Computed values

formula	space group	method	refractive index at long wavelengths	electronic permittivity	refractive index at 589 nm	birefringence at long wavelengths	birefringence at 589 nm	onset of direct absorption at 1 per μm [eV]
Ac2LaRb3Te6	C2/m	r2SCAN shifted to the HSE06 gap + SOC	2.34	5.50	2.59	0.127	0.212	2.61